First-principles data

- alpha-Ge, interstitial hydrogen atom (H_i), at the measured lattice, charge 0, spin 1/2, about D3d symmetry, nucleus: Ge with 1 H at 1.68 Å and 3 Ge at 2.41 to 2.42 Å, with the most spin, mean of 2 alike: DD-PBE0 on HSE06 geometries (remark: this charge is never the stable one; probably depends on the cell's size; the isotropic part lacks core polarization) isotropic ⁷³Ge hyperfine constant -33.7 MHz, anisotropic ⁷³Ge hyperfine coupling constant b (A∥ = a + 2b) -4.36 MHz
- wurtzite AlN, germanium–germanium defect pair (GeAl–GeAl), charge +1, spin 1/2, about Cs symmetry, nucleus: Ge with 4 N at 1.94 to 2.20 Å, part of the defect and with the most spin: hybrid DFT (HSE06) (remark: this charge is never the stable one; the isotropic part lacks core polarization) isotropic ⁷³Ge hyperfine constant -777 MHz, anisotropic ⁷³Ge hyperfine coupling constant b (A∥ = a + 2b) -6.88 MHz
- quartz-type GeO2, aluminum–phosphorus defect pair (AlGe–PGe), charge +1, spin 1/2, about C1 symmetry, nucleus: Ge with 4 O at 1.72 to 1.75 Å, 3.48 Å from the atom with the most spin: PBEsol on HSE06 geometries (remark: HSE06, which gave the structure, may spread the hole too far; the isotropic part lacks core polarization) isotropic ⁷³Ge hyperfine constant 2.74 MHz, anisotropic ⁷³Ge hyperfine coupling constant b (A∥ = a + 2b) -0.07 MHz
- α-Al2O3 in R-3c, Ge on Al's site next to Ge on Al's site, charge +1, spin 1/2, about C3 symmetry, nucleus: Ge with 3 O at 1.89 Å, part of the defect and with the most spin: DD-PBE0 on HSE06 geometries (remark: this charge is never the stable one; the isotropic part lacks core polarization) isotropic ⁷³Ge hyperfine constant -1598 MHz, anisotropic ⁷³Ge hyperfine coupling constant b (A∥ = a + 2b) -4.18 MHz
- zinc-blende Si0.5Ge0.5 in #216, phosphorus–antimony defect pair (PGe–SbSi), an ordered alloy, charge +1, spin 1/2, about C3v symmetry, nucleus: Ge with 4 Si at 2.39 to 2.40 Å, 8.19 Å from the atom with the most spin, mean of 3 alike: r²SCAN on HSE06 geometries (remark: the isotropic part lacks core polarization) isotropic ⁷³Ge hyperfine constant -12.2 MHz, anisotropic ⁷³Ge hyperfine coupling constant b (A∥ = a + 2b) -0.57 MHz